DFT results

## MgCdTe₂ [P3m1], cadmium antisite on the tellurium site (Cd_Te), site 1a at 0 0 0.63
r²SCAN+rVV10 with HSE06 band edges results
ZPL (h⁺ capture at q = +1): 1.15 eV
lattice relaxation energy for hole capture by the +1 charge state: 0.39 eV
⟨ħω⟩ (h⁺ capture, initial q = +1): 12 meV
classical energy barrier for hole capture by multiphonon emission at charge +1: 0.36 eV
emission peak energy for radiative hole capture in charge state +1: 0.75 eV
full width at half maximum of the emission band at 300 K for hole capture at charge +1: 0.34 eV